Simulation summary

TaSbO5 (Pmc21)
functional: DFT (PBEsol)
n_avg (long-wavelength limit, mean over directions): 2.163